Calculated properties

At the r2SCAN level, AlCrV6 (space group Pm-3) shows a reflectivity at 450 nm of 56 %, a reflectivity at 550 nm of 62 %, a reflectivity at 633 nm of 64 % and a reflectivity at 650 nm of 65 %.

At the r2SCAN level, Ru5Ta2V (space group Pbam) shows a reflectivity at 450 nm of 59 %, a reflectivity at 550 nm of 59 %, a reflectivity at 633 nm of 56 % and a reflectivity at 650 nm of 56 %.

According to r2SCAN, GaMg3Rh4 (space group R-3m) has a reflectivity at 450 nm of 50 %, a reflectivity at 550 nm of 51 %, a reflectivity at 633 nm of 53 % and a reflectivity at 650 nm of 53 %.

At the r2SCAN level, Ga5IrLaPt (space group Imm2) shows a reflectivity at 450 nm of 51 %, a reflectivity at 550 nm of 55 %, a reflectivity at 633 nm of 57 % and a reflectivity at 650 nm of 57 %.

According to r2SCAN, Al7Zn5 (space group Pmm2) has a reflectivity at 450 nm of 87 %, a reflectivity at 550 nm of 83 %, a reflectivity at 633 nm of 79 % and a reflectivity at 650 nm of 78 %.

According to r2SCAN, Al2CaCu (space group Cmcm) has a reflectivity at 450 nm of 55 %, a reflectivity at 550 nm of 54 %, a reflectivity at 633 nm of 52 % and a reflectivity at 650 nm of 52 %.

At the r2SCAN level, Al2Ba3In4 (space group C2/m) shows a reflectivity at 450 nm of 47 %, a reflectivity at 550 nm of 35 %, a reflectivity at 633 nm of 28 % and a reflectivity at 650 nm of 31 %.

According to r2SCAN, BCa2Ni6P (space group R-3m) has a reflectivity at 450 nm of 48 %, a reflectivity at 550 nm of 54 %, a reflectivity at 633 nm of 56 % and a reflectivity at 650 nm of 57 %.

At the r2SCAN level, InPdRu2Sc4 (space group R-3m) shows a reflectivity at 450 nm of 41 %, a reflectivity at 550 nm of 44 %, a reflectivity at 633 nm of 43 % and a reflectivity at 650 nm of 43 %.

According to r2SCAN+rVV10, BiCa4OPt (space group I4mm) has a reflectivity at 450 nm of 38 %, a reflectivity at 550 nm of 37 %, a reflectivity at 633 nm of 32 % and a reflectivity at 650 nm of 30 %.

According to r2SCAN, B12NaSr (space group Fm-3m) has a reflectivity at 450 nm of 21 %, a reflectivity at 550 nm of 11 %, a reflectivity at 633 nm of 4 % and a reflectivity at 650 nm of 3 %.

According to r2SCAN+rVV10, BiPtTi (space group R-3m) has a reflectivity at 450 nm of 52 %, a reflectivity at 550 nm of 52 %, a reflectivity at 633 nm of 52 % and a reflectivity at 650 nm of 52 %.

At the r2SCAN level, Co2MnZn2 (space group R-3m) shows a reflectivity at 450 nm of 52 %, a reflectivity at 550 nm of 49 %, a reflectivity at 633 nm of 47 % and a reflectivity at 650 nm of 47 %.

According to r2SCAN, GaYZn (space group P-6m2) has a reflectivity at 450 nm of 41 %, a reflectivity at 550 nm of 41 %, a reflectivity at 633 nm of 53 % and a reflectivity at 650 nm of 56 %.

At the r2SCAN level, Sr2Cu4Ga3Ge (space group P-4m2) shows a reflectivity at 450 nm of 60 %, a reflectivity at 550 nm of 68 %, a reflectivity at 633 nm of 74 % and a reflectivity at 650 nm of 74 %.

At the r2SCAN level, Mg2Rh5Si2Sn (space group P4/mbm) shows a reflectivity at 450 nm of 48 %, a reflectivity at 550 nm of 55 %, a reflectivity at 633 nm of 56 % and a reflectivity at 650 nm of 56 %.

At the r2SCAN level, Au3Ti2Zn3 (space group R3m) shows a reflectivity at 450 nm of 43 %, a reflectivity at 550 nm of 40 %, a reflectivity at 633 nm of 43 % and a reflectivity at 650 nm of 45 %.

According to r2SCAN, AlHf2Mn (space group P4/mmm) has a reflectivity at 450 nm of 61 %, a reflectivity at 550 nm of 55 %, a reflectivity at 633 nm of 55 % and a reflectivity at 650 nm of 54 %.

At the r2SCAN level, BaSrAgZn (space group F-43m) shows a reflectivity at 450 nm of 50 %, a reflectivity at 550 nm of 41 %, a reflectivity at 633 nm of 45 % and a reflectivity at 650 nm of 48 %.

According to r2SCAN, Pd5Pt2Zn (space group Pbam) has a reflectivity at 450 nm of 65 %, a reflectivity at 550 nm of 69 %, a reflectivity at 633 nm of 72 % and a reflectivity at 650 nm of 73 %.

At the r2SCAN level, Al2CaGe2Sr2 (space group Immm) shows a reflectivity at 450 nm of 46 %, a reflectivity at 550 nm of 46 %, a reflectivity at 633 nm of 44 % and a reflectivity at 650 nm of 43 %.

At the r2SCAN level, AsCoSn (space group P2_1/c) shows a reflectivity at 450 nm of 56 %, a reflectivity at 550 nm of 54 %, a reflectivity at 633 nm of 56 % and a reflectivity at 650 nm of 56 %.

According to r2SCAN, Ca5Zn4 (space group C2/m) has a reflectivity at 450 nm of 65 %, a reflectivity at 550 nm of 71 %, a reflectivity at 633 nm of 78 % and a reflectivity at 650 nm of 79 %.

According to r2SCAN, Pd12Bi3Sb (space group P4/mmm) has a reflectivity at 450 nm of 63 %, a reflectivity at 550 nm of 65 %, a reflectivity at 633 nm of 66 % and a reflectivity at 650 nm of 66 %.

At the r2SCAN level, Mg5Rh6Sc (space group Cmmm) shows a reflectivity at 450 nm of 50 %, a reflectivity at 550 nm of 55 %, a reflectivity at 633 nm of 54 % and a reflectivity at 650 nm of 54 %.

According to r2SCAN+rVV10, ZnSn3Sb4 (space group R3m) has a reflectivity at 450 nm of 43 %, a reflectivity at 550 nm of 42 %, a reflectivity at 633 nm of 38 % and a reflectivity at 650 nm of 38 %.

At the r2SCAN level, CuPd2Y2 (space group C2/m) shows a reflectivity at 450 nm of 45 %, a reflectivity at 550 nm of 50 %, a reflectivity at 633 nm of 52 % and a reflectivity at 650 nm of 53 %.

According to r2SCAN, Ge2Pt5Y (space group Immm) has a reflectivity at 450 nm of 51 %, a reflectivity at 550 nm of 54 %, a reflectivity at 633 nm of 56 % and a reflectivity at 650 nm of 56 %.

According to r2SCAN+rVV10, NbTeSe2 (space group P2/m) has a reflectivity at 450 nm of 32 %, a reflectivity at 550 nm of 44 %, a reflectivity at 633 nm of 53 % and a reflectivity at 650 nm of 55 %.

At the r2SCAN level, NiPt2Te4 (space group C2/m) shows a reflectivity at 450 nm of 50 %, a reflectivity at 550 nm of 59 %, a reflectivity at 633 nm of 65 % and a reflectivity at 650 nm of 66 %.

According to r2SCAN, CuGeMg (space group P4/nmm) has a reflectivity at 450 nm of 39 %, a reflectivity at 550 nm of 24 %, a reflectivity at 633 nm of 56 % and a reflectivity at 650 nm of 59 %.

According to r2SCAN, L12 AlTi3 has a reflectivity at 450 nm of 52 %, a reflectivity at 550 nm of 58 %, a reflectivity at 633 nm of 57 % and a reflectivity at 650 nm of 57 %.